Computed values

Crystal; Symmetry; Theory; Lowest Γ-point phonon frequency excluding acoustic modes (imaginary reported as negative) [cm⁻¹]
Ba2BiAsO6; Fm-3m, cubic; r2SCAN; 60.15